Calculated properties

We ran r²SCAN on an In atom (with a share of the trapped electrons; neighbours O at 2.19, 2.20, 2.24, 2.28 and 2.63 Å; nearest metal Ga at 2.78 Å; 1.84 Å from the defect) at an O vacancy (charge 0; the missing O was bonded to 2 In and 1 Ga; nearest metals Ga at 1.4 Å, In at 1.8 Å, In at 2.3 Å, Zn at 2.7 Å and Zn at 3.4 Å) in amorphous InGaZnO_x (In/Ga/Zn molar ratio 4/2/3) (remark: not checked against measurements; a learned potential made the glass; with the core hole its sign may differ) and found that its initial-state indium 1s core-electron binding energy minus its mean value in the film without defects is 0.26 eV and its initial-state chemical shift of the In 1s XPS binding energy from the same atom's defect-free value is 0.24 eV.
When an In atom (neighbours O at 2.07, 2.08, 2.09, 2.14 and 2.26 Å; nearest metal Zn at 2.95 Å) in amorphous InGaZnO4 (cooled at 270 K/ps) (defect-free, quenched sample 2) is calculated with r²SCAN (remark: not checked against measurements; a learned potential made the glass), the initial-state indium 1s core-electron binding energy minus its mean value in the film without defects is -0.08 eV.
When an In atom (neighbours O at 2.08, 2.20, 2.22, 2.25 and 2.46 Å; H at 1.79 Å; nearest metal Zn at 2.87 Å; 1.79 Å from the defect) at interstitial H (charge -1; as H on metal; nearest metals In at 1.8 Å, Zn at 1.9 Å, Ga at 2.7 Å, In at 2.9 Å and In at 3.3 Å) in amorphous InGaZnO_x (In/Ga/Zn molar ratio 3/1/1) is calculated with r²SCAN (remark: not checked against measurements; a learned potential made the glass; usually not the lowest form at this charge; without the cell's charged background, about 0.2 eV higher per unit of positive charge; with the core hole its sign may differ), the initial-state indium 1s core-electron binding energy minus its mean value in the film without defects is -0.12 eV and the initial-state chemical shift of the In 1s XPS binding energy from the same atom's defect-free value is -0.41 eV.
We ran r²SCAN on an In atom (bonded to 6 O; 3.82 Å from the defect) at interstitial H (charge -1; as H on metal; nearest metals Zn at 1.8 Å, In at 1.8 Å, Zn at 3.0 Å, Ga at 3.0 Å and In at 3.0 Å) in amorphous InGaZnO_x (In/Ga/Zn molar ratio 2/1/2) (remark: not checked against measurements; a learned potential made the glass; usually not the lowest form at this charge; includes a lasting rearrangement of the glass; without the cell's charged background, about 0.2 eV higher per unit of positive charge; with the core hole its sign may differ) and found that its initial-state indium 1s core-electron binding energy minus its mean value in the film without defects is 0.33 eV and its initial-state chemical shift of the In 1s XPS binding energy from the same atom's defect-free value is -0.14 eV.
When an In atom (bonded to 6 O; 3.27 Å from the defect) at interstitial H (charge +1; as a hydroxyl; nearest metals In at 2.6 Å, In at 2.7 Å, In at 2.7 Å, Ga at 2.9 Å and In at 3.0 Å) in amorphous InGaZnO_x (In/Ga/Zn molar ratio 10/1/1) is calculated with r²SCAN (remark: not checked against measurements; a learned potential made the glass; without the cell's charged background, about 0.2 eV higher per unit of positive charge; with the core hole its sign may differ), the initial-state indium 1s core-electron binding energy minus its mean value in the film without defects is -0.07 eV and the initial-state chemical shift of the In 1s XPS binding energy from the same atom's defect-free value is 0.07 eV.
When an In atom (neighbours O at 2.11, 2.13, 2.13, 2.20 and 2.27 Å; nearest metal In at 3.19 Å; 2.39 Å from the defect) at an O vacancy (charge +2; the missing O was bonded to 4 In; nearest metals In at 2.2 Å, In at 2.4 Å, In at 2.4 Å, In at 2.7 Å and In at 4.0 Å) in am-In2O3 is calculated with r²SCAN (remark: not checked against measurements; a learned potential made the glass; without the cell's charged background, about 0.2 eV higher per unit of positive charge; with the core hole its sign may differ), the initial-state indium 1s core-electron binding energy minus its mean value in the film without defects is 0.31 eV and the initial-state chemical shift of the In 1s XPS binding energy from the same atom's defect-free value is 0.21 eV.
When an In atom (bonded to 4 O and 1 H; to 5 O without the defect; 1.93 Å from the defect) at interstitial H (charge -1; as H on metal; nearest metals In at 1.9 Å, In at 1.9 Å, In at 2.9 Å, Zn at 3.3 Å and Ga at 3.4 Å) in amorphous InGaZnO_x (In/Ga/Zn molar ratio 2/1/1) is calculated with r²SCAN (remark: not checked against measurements; a learned potential made the glass; usually not the lowest form at this charge; without the cell's charged background, about 0.2 eV higher per unit of positive charge; with the core hole its sign may differ), the initial-state indium 1s core-electron binding energy minus its mean value in the film without defects is 0.03 eV and the initial-state chemical shift of the In 1s XPS binding energy from the same atom's defect-free value is 0.40 eV.
When an In atom (bonded to 6 O; 3.07 Å from the defect) at interstitial H (charge -1; as a hydroxyl; nearest metals Zn at 2.4 Å, Zn at 2.5 Å, Ga at 2.5 Å, Zn at 2.8 Å and In at 3.1 Å) in amorphous InGaZnO_x (In/Ga/Zn molar ratio 1/3/2) is calculated with r²SCAN (remark: not checked against measurements; a learned potential made the glass; metals trap two of the electrons, and in HSE06 such forms are almost never as stable as charge +1; includes a lasting rearrangement of the glass; without the cell's charged background, about 0.2 eV higher per unit of positive charge; with the core hole its sign may differ), the initial-state indium 1s core-electron binding energy minus its mean value in the film without defects is -0.02 eV and the initial-state chemical shift of the In 1s XPS binding energy from the same atom's defect-free value is -0.16 eV.
When an In atom (bonded to 6 O; 3.24 Å from the defect) at an O vacancy holding one H (charge +1; as H on metal; the missing O was bonded to 3 In and 1 Ga; nearest metals In at 2.2 Å, In at 2.3 Å, Zn at 2.8 Å, In at 2.8 Å and Ga at 3.3 Å) in amorphous InGaZnO_x (In/Ga/Zn molar ratio 4/1/1) is calculated with r²SCAN (remark: not checked against measurements; a learned potential made the glass; without the cell's charged background, about 0.2 eV higher per unit of positive charge; with the core hole its sign may differ), the initial-state indium 1s core-electron binding energy minus its mean value in the film without defects is 0.15 eV and the initial-state chemical shift of the In 1s XPS binding energy from the same atom's defect-free value is -0.28 eV.
We ran r²SCAN on an In atom (neighbours O at 2.05, 2.19, 2.23, 2.24 and 2.37 Å; H at 1.78 Å; nearest metal Zn at 3.14 Å; 1.78 Å from the defect) at interstitial H (charge -1; as H on metal; nearest metals In at 1.8 Å, In at 2.0 Å, In at 2.9 Å, Zn at 3.0 Å and Zn at 3.0 Å) in amorphous InGaZnO_x (In/Ga/Zn molar ratio 1/1/2) (remark: not checked against measurements; a learned potential made the glass; usually not the lowest form at this charge; includes a lasting rearrangement of the glass; without the cell's charged background, about 0.2 eV higher per unit of positive charge; with the core hole its sign may differ) and found that its initial-state indium 1s core-electron binding energy minus its mean value in the film without defects is -0.66 eV and its initial-state chemical shift of the In 1s XPS binding energy from the same atom's defect-free value is -0.32 eV.
We ran r²SCAN on an In atom (bonded to 5 O and 1 H; to 6 O without the defect; 2.29 Å from the defect) at an O vacancy holding one H (charge +1; as H on metal; the missing O was bonded to 2 In and 1 Ga; nearest metals In at 2.0 Å, In at 2.4 Å, Ga at 2.4 Å, Ga at 3.2 Å and Zn at 3.5 Å) in amorphous InGaZnO_x (In/Ga/Zn molar ratio 3/1/2) (remark: not checked against measurements; a learned potential made the glass; without the cell's charged background, about 0.2 eV higher per unit of positive charge; with the core hole its sign may differ) and found that its initial-state indium 1s core-electron binding energy minus its mean value in the film without defects is 0.37 eV and its initial-state chemical shift of the In 1s XPS binding energy from the same atom's defect-free value is 0.27 eV.
When an In atom (bonded to 5 O; to 6 O without the defect; 2.15 Å from the defect) at an O vacancy (charge 0; the missing O was bonded to 3 In; nearest metals In at 1.7 Å, In at 2.0 Å, In at 2.1 Å, In at 3.7 Å and In at 3.7 Å) in amorphous indium-gallium oxide (3:1 In:Ga) is calculated with r²SCAN (remark: not checked against measurements; a learned potential made the glass; the structure isn't a minimum in HSE06; it may ionize in a larger cell; with the core hole its sign may differ), the initial-state indium 1s core-electron binding energy minus its mean value in the film without defects is 0.15 eV and the initial-state chemical shift of the In 1s XPS binding energy from the same atom's defect-free value is 0.63 eV.